Computed values

compound, case, functional, remark, charge-state transition level (0/−) referenced to the VBM [eV], charge-state transition level (0/−) under the CBM [eV]
benitoite-type SnBaSi₃O₉, "N dopant on an O site, site 6k at 0.42 0.28 0.25", HSE06 hybrid DFT, further charges may be stable, 2.60, 3.19